Calculated properties

Ag1 O1 P2 Y2 (C2/m); AM05 (remark: doubtful: it includes the strain energy of another functional's geometry); formation enthalpy -1.7 eV/atom
Pb1 S5 Sn4 (R-3m); r2SCAN+SOC; V/N 25 Å³/atom
Ta2NbCo6Ga3 (Immm); DFT (r2SCAN); magnetic moment 0.5 μB/atom
Be3 Cd3 S5 Se1 (P3m1); PET-OMAD-S (machine-learned potential); single-crystal elastic constant C44 21.18 GPa; VRH Poisson's ratio 0.327; polycrystalline longitudinal elastic wave velocity vl 4.919 km/s; polycrystalline shear wave velocity 2.494 km/s; Debye temperature (elastic) 308.3 K
In2SnS (I-42d), +0.75% uniaxial strain along [110]; PET-OMat-S (machine-learned potential) (remark: without LO-TO splitting); maximum zone-center phonon frequency (no LO-TO splitting) 207 cm^-1
Cu2 Se2 Si1 Te2 Zn1 (Fmm2); PET-OMAD-S (machine-learned potential); lowest zone-center optical phonon frequency (negative if imaginary) 54.55 cm^-1; average κL at 300 K 5.114 W m-1 K-1; lattice thermal conductivity (κxx + κyy + κzz)/3 at 300 K with one isotope per element 5.209 W m-1 K-1
ordered K0.5Na0.5BaBr3 (R3), +1.5% equibiaxial strain in (0001); PET-OMat-S (machine-learned potential); V/N 42 Å³/atom
Ga5 Lu1 Zn1 (P4/mmm); r2SCAN+SOC; V/N 18 Å³/atom
As1 Ru1 Se1 (P21/c), at the lattice parameters of FeAsSe; hybrid DFT (HSE06); calculated direct band gap 1.795 eV
Zr6InAl (Pm-3); rev-vdW-DF2; V/N 22 Å³/atom
Al5 As4 In2 Sb3 (R3m); DFT (r2SCAN); calculated band gap 0.2 eV
Al1 Au1 S1 Se1 (Pm); HISS; calculated band gap 0.8 eV
TaV5W2 (I4/mmm); DFT (r2SCAN); ρph(300 K) in the ab plane 17.31 μΩ·cm; e-ph resistivity at 300 K (I ∥ c) 16.73 μΩ·cm; EPC constant λ 0.898; electron mean free path at 300 K 3.194 nm
ordered Hf0.5Zr0.5O2 (Cmmm), (100) plane strained biaxially by +1.5%, remaining dimensions unchanged; PBE0; calculated band gap 5.9 eV
CdHgZn2Te4 (Cm), +2% uniaxial strain along [100]; DD-RSH-CAM; calculated direct band gap 1.370 eV
full-Heusler TaFe2Al (Fm-3m); DFT (PBEsol); calculated direct band gap 0.287 eV